Computed values

- gas-phase ion-pair formation e⁻ + HfCl(NMe2)2 → HfCl(NMe2)⁺ + NMe2⁻ + e⁻: B2GP-PLYP-D3(BJ)//ωB97X-D3(BJ) (remark: not checked against measurements) thermochemical threshold energy at 0 K 9.96 eV
- gas-phase dissociative electron attachment e⁻ + TiCp(OH)2 → Ti(OH)2 + Cp⁻: B2GP-PLYP-D3(BJ)//ωB97X-D3(BJ) (remark: not checked against measurements) thermochemical threshold energy at 0 K 2.22 eV
- CF3⁻ + SiCl3 fragmentation channel in DEA to gaseous Si(CF3)Cl3: B2GP-PLYP-D3(BJ)//ωB97X-D3(BJ) (remark: not checked against measurements) thermochemical threshold energy at 0 K 1.87 eV
- O⁻ formation from gaseous MoOClI by electron-induced ion-pair dissociation, leaving MoClI⁺: CCSD(T)//ωB97X-D3(BJ) (remark: not checked against measurements; some of this molecule's thresholds have a large triples correction) thermochemical threshold energy at 0 K 13.68 eV
- dissociative electron attachment to gas-phase TaCl3 yielding TaCl2⁻ + Cl: PBE0-D3(BJ)//ωB97X-D3(BJ) (remark: not checked against measurements; a ground state's spin is unsure) thermochemical threshold energy at 0 K 3.41 eV
- gas-phase dissociative electron attachment e⁻ + HfCl(OEt) → HfCl⁻ + OEt: ωB97M-V//ωB97X-D3(BJ) (remark: not checked against measurements; the spin-orbit correction may lower a closed shell slightly too much; a structure keeps a stray imaginary mode) thermochemical threshold energy at 0 K 4.98 eV
- gas-phase dissociative ionization e⁻ + BEtCl → BCl + C2H5⁺ + 2 e⁻: ωB97M-V//ωB97X-D3(BJ) (remark: not checked against measurements) thermochemical threshold energy at 0 K 10.53 eV
- electron-impact cracking of Co(CO)(NO) gas to Co(CO)⁺ + NO + 2e⁻: PBE0-D3(BJ)//ωB97X-D3(BJ) (remark: not checked against measurements) thermochemical threshold energy at 0 K 8.96 eV
- gas-phase dissociative ionization e⁻ + IrCp(cod) → Ir(cod)⁺ + Cp + 2 e⁻, cod: 1,5-cyclooctadiene: B2GP-PLYP-D3(BJ)//ωB97X-D3(BJ) (remark: not checked against measurements) thermochemical threshold energy at 0 K 11.00 eV
- gas-phase ion-pair formation e⁻ + SnEt2Cl → SnEtCl⁻ + C2H5⁺ + e⁻: ωB97M-V//ωB97X-D3(BJ) (remark: not checked against measurements) thermochemical threshold energy at 0 K 8.01 eV
- OH⁻ + GeF2 fragmentation channel in DEA to gaseous GeF2(OH): r2SCAN-D4//ωB97X-D3(BJ) (remark: not checked against measurements) thermochemical threshold energy at 0 K 0.44 eV
- dissociative electron ionisation of an isolated CH3Cl molecule into CH3⁺, atomic chlorine and 2 outgoing electrons: ωB97M-V//ωB97X-D3(BJ) thermochemical threshold energy at 0 K 13.32 eV
- gas-phase dissociative ionization e⁻ + TaEtCl4 → TaEtCl3⁺ (rearranged) + Cl + 2 e⁻: ωB97M-V//ωB97X-D3(BJ) (remark: not checked against measurements) thermochemical threshold energy at 0 K 10.52 eV
- gas-phase electron-impact dissociative ionization FeF2(CO)4 + e⁻ → CO⁺ + FeF2(CO)3 + 2e⁻: ωB97M-V//ωB97X-D3(BJ) (remark: not checked against measurements; a ground state's spin is unsure) thermochemical threshold energy at 0 K 14.05 eV
- gas-phase ion-pair formation e⁻ + Y(OMe)3 → Y(OMe)2⁺ + OCH3⁻ + e⁻: PBE0-D3(BJ)//ωB97X-D3(BJ) (remark: not checked against measurements) thermochemical threshold energy at 0 K 8.58 eV
- the gas-phase dissociative electron attachment e⁻ + Ni(CO)2(NH3) → Ni(CO)2⁻ + NH3: PBE0-D3(BJ)//ωB97X-D3(BJ) (remark: not checked against measurements; the double hybrid and the other functionals disagree) thermochemical threshold energy at 0 K 0.26 eV
- the gas-phase ion-pair formation e⁻ + Rh(acac)(C2H4) → Rh(acac)⁻ + C2H4⁺ + e⁻, acac: acetylacetonato: PBE0-D3(BJ)//ωB97X-D3(BJ) (remark: not checked against measurements; a ground state's spin is unsure) thermochemical threshold energy at 0 K 11.52 eV
- dissociative electron attachment to gas-phase AlI3 yielding AlI2⁻ + I: ωB97M-V//ωB97X-D3(BJ) (remark: not checked against measurements) thermochemical threshold energy at 0 K 0.54 eV
- dipolar dissociation (DD) channel e⁻ + RuH(PF3) → [PF3]⁻ + [RuH]⁺ + e⁻ (gas phase): PBE0-D3(BJ)//ωB97X-D3(BJ) (remark: not checked against measurements; a ground state's spin is unsure) thermochemical threshold energy at 0 K 10.51 eV
- gas-phase dissociative electron attachment e⁻ + GaMe(NHtBu) → GaMe + NHtBu⁻: ωB97M-V//ωB97X-D3(BJ) (remark: not checked against measurements) thermochemical threshold energy at 0 K 1.06 eV
- gas-phase electron-impact dissociative ionization HO2 + e⁻ → H⁺ + O2 + 2e⁻, parent molecule: hydroperoxyl radical: PBE0-D3(BJ)//ωB97X-D3(BJ) (remark: not checked against measurements) thermochemical threshold energy at 0 K 15.56 eV
- gas-phase dissociative electron attachment e⁻ + P(OEt)2 → P(OEt)⁻ + OEt: ωB97M-V//ωB97X-D3(BJ) (remark: not checked against measurements; a structure keeps a stray imaginary mode) thermochemical threshold energy at 0 K 2.90 eV
- gas-phase dissociative electron attachment e⁻ + Ga(vinyl)2 → Ga(vinyl) + C2H3⁻: r2SCAN-D4//ωB97X-D3(BJ) (remark: not checked against measurements) thermochemical threshold energy at 0 K 1.29 eV
- gas-phase dissociative ionization e⁻ + Ru(C6H6)(chd) → Ru(chd) + C6H6⁺ + 2 e⁻, chd: 1,3-cyclohexadiene: PBE0-D3(BJ)//ωB97X-D3(BJ) (remark: not checked against measurements) thermochemical threshold energy at 0 K 12.09 eV
- gas-phase dissociative electron attachment e⁻ + ZnMeCl → ZnCl⁻ + CH3: PBE0-D3(BJ)//ωB97X-D3(BJ) (remark: not checked against measurements) thermochemical threshold energy at 0 K 1.04 eV
- gas-phase ion-pair formation e⁻ + Si(NMe2)(OMe)2 → Si(NMe2)(OMe)⁺ + OCH3⁻ + e⁻: r2SCAN-D4//ωB97X-D3(BJ) (remark: not checked against measurements) thermochemical threshold energy at 0 K 9.20 eV
- gas-phase ion-pair formation e⁻ + SnMe(OMe) → Sn(OMe)⁺ + CH3⁻ + e⁻: ωB97M-V//ωB97X-D3(BJ) (remark: not checked against measurements) thermochemical threshold energy at 0 K 8.85 eV
- dissociative electron attachment to gas-phase CHFClBr yielding CHFCl⁻ + Br: r2SCAN-D4//ωB97X-D3(BJ) (remark: not checked against measurements) thermochemical threshold energy at 0 K 1.71 eV
- gas-phase dissociative electron attachment e⁻ + PH2Et → PHEt⁻ + H: r2SCAN-D4//ωB97X-D3(BJ) (remark: not checked against measurements) thermochemical threshold energy at 0 K 2.44 eV
- dissociative (e,2e) ionization of gas-phase La(SH) to SH⁺ and neutral La: r2SCAN-D4//ωB97X-D3(BJ) (remark: not checked against measurements; an atom's spin-orbit lowering may be too small) thermochemical threshold energy at 0 K 14.15 eV
- dissociative electron attachment to gas-phase SeHI yielding SeH⁻ + I: r2SCAN-D4//ωB97X-D3(BJ) (remark: not checked against measurements) thermochemical threshold energy at 0 K -0.37 eV
- electron-attachment-induced cleavage of vapor-phase MoOFCl into neutral MoOCl and the atomic fluorine anion: B2GP-PLYP-D3(BJ)//ωB97X-D3(BJ) (remark: not checked against measurements) thermochemical threshold energy at 0 K 2.27 eV